Compound, Symmetry, Method, Remark, Result
lithium barium antimonide LiBaSb, P-6m2, r2SCAN, -, hole effective mass (harmonic mean over directions) 0.224 m₀
Cu2Al2TeSeS2, P1, LDA, -, hole effective mass (harmonic mean over directions) 0.366 m₀; ΔE_mix vs. C2 Cu2Al2SeS3 and C2 Cu2Al2Te3Se 22.98 meV/atom
Pb2CrSbO6, C2/m, optPBE-vdW, doubtful, hole effective mass (harmonic mean over directions) 1.889 m₀
Na2MgZrTe4, P2/m, MS0, -, hole effective mass (harmonic mean over directions) 0.326 m₀
calcium magnesium telluride Ca2MgTe3, P-3m1, GLLB-SC, -, hole effective mass (harmonic mean over directions) 0.423 m₀
magnesium mercury cadmium telluride MgHgCd2Te4, Cm, PBEsol, -, "hole effective mass (harmonic mean over directions) 0.156 m₀; GH 12.85 GPa; modulus of elasticity (Hill average) 34.81 GPa; Γ-point frequency of the computational cell's topmost phonon branch 249.2 cm-1; Hill-averaged Poisson ratio 0.354; speed of sound (longitudinal, polycrystalline) 3.119 km s⁻¹"
Ge5HfN8, R-3m, r2SCAN, -, hole effective mass (harmonic mean over directions) 0.446 m₀
indium aluminum sulfide InAlS2, C2/c, PBEsol, -, "hole effective mass (harmonic mean over directions) 0.506 m₀; GH 11.13 GPa; modulus of elasticity (Hill average) 28.85 GPa; Hill-averaged Poisson ratio 0.296; speed of sound (longitudinal, polycrystalline) 3.234 km s⁻¹"
CuAuCdGeS3Te, P1, vdW-DF-C09, -, hole effective mass (harmonic mean over directions) 0.574 m₀
Na3ReO4, I-42m, PBEsol, doubtful, hole effective mass (harmonic mean over directions) 5.519 m₀
BaSr5S2Se4, C2/m, PBEsol, -, hole effective mass (harmonic mean over directions) 0.502 m₀; GH 29.17 GPa; modulus of elasticity (Hill average) 72.40 GPa; Γ-point frequency of the computational cell's topmost phonon branch 199.5 cm-1; ΔE_mix vs. Immm Ba3SSe2 and Immm Sr3SSe2 8.085 meV/atom; Hill-averaged Poisson ratio 0.241
cadmium zinc telluride Cd4ZnTe5, Imm2, r2SCAN, -, hole effective mass (harmonic mean over directions) 0.241 m₀
CaGeTe2, R-3m, PBEsol, -, hole effective mass (harmonic mean over directions) 0.792 m₀; GH 29.63 GPa; modulus of elasticity (Hill average) 73.39 GPa; elastic stiffness coefficient c11 82.36 GPa; elastic stiffness coefficient c12 19.88 GPa
TaTe2H, R3m, r²SCAN+D3(BJ), -, hole effective mass (harmonic mean over directions) 1.125 m₀
Al7As5Sb2, R3m, PBEsol, -, hole effective mass (harmonic mean over directions) 0.280 m₀; GH 35.50 GPa; modulus of elasticity (Hill average) 90.16 GPa; elastic stiffness coefficient c11 118.6 GPa; elastic stiffness coefficient c12 40.80 GPa
strontium zinc oxide Sr3ZnO4, Cmmm, rMGGAC, -, hole effective mass (harmonic mean over directions) 0.971 m₀